{"formula": "orthorhombic CsGeI2Br", "sg": "Pmmm", "xc": "HSEsol", "calculated lowest direct bandgap [eV]": 2.397}